[HSE06] Ti6Pt7Al16 (space group Fm-3m), Ga substituting for Al (13-fold site), 1 in 16: substitutional energy = 0.59 eV
[r2SCAN+rVV10] monoclinic Sr3Ga2Al2 (space group #12), Al-site Cd (Cd_Al), 1 in 8: substitutional energy = 0.25 eV
[PBEsol] tetragonal Cu2ZnSnS4 (space group #121), Sn-site Sc (Sc_Sn), 1 in 5: substitutional energy = -2.83 eV
[SevenNet-l3i5 (machine-learned potential)] monoclinic CoPt2Ni (space group #8), Ni-site Au (Au_Ni) (site 3 of 3), 1 in 12: substitutional energy = 0.69 eV
[PET-MAD-S 1.6 (machine-learned potential)] NiCo2Se4 (space group I41/amd), P substituting for Se, 1 in 16: substitutional energy = 0.39 eV
[rVV10] monoclinic AgNCO (space group #11), Ag-site Mg (Mg_Ag), 1 in 8 (remark: doubtful: it relaxed to a cell whose proportions differ from the given one's by over 8%): substitutional energy = -2.17 eV
[LDA] rhombohedral RbZn2BO3Br2 (space group #155), Br-site Cl (Cl_Br), 1 in 8 (remark: doubtful: it includes the strain energy of another functional's geometry): substitutional energy = -0.24 eV
[SOGGA] C15 TiCo2 (space group Fd-3m), Cu substituting for Co, 1 in 16: substitutional energy = 0.66 eV
[rev-vdW-DF2] Y2PdGa7 (space group P-4m2), Cd substituting for Ga (site 2 of 5), 1 in 28 (remark: doubtful: it includes the strain energy of another functional's geometry): substitutional energy = 0.05 eV
[HSE06] Ba4SrAu (space group P21/m), Pd substituting for Au, 1 in 4 (remark: doubtful: the k-mesh, or the interpolation on it, may be too coarse): substitutional energy = -0.01 eV
[HSE06] AgCu2PS4 (space group Pmn21), Sb substituting for P, 1 in 4: substitutional energy = 0.89 eV
[TM] Na2RaAs2 (space group I4/mmm), Sn substituting for As, 1 in 18 (remark: doubtful: it includes the strain energy of another functional's geometry): substitutional energy = 0.98 eV